First-principles data

formula	system	theory	remark	d_min(Br_ads···N_surf), nonbonded [Å]	largest Br-H bond length change, adsorbed minus free molecule [Å]
HBr adsorbed on AlN(10-10), with one NH2 on each top Al and one H on each top N	coverage 1.08 per nm², intact	r2SCAN+rVV10	at best metastable, as a reacted form is lower in r2SCAN+rVV10	3.16	0.009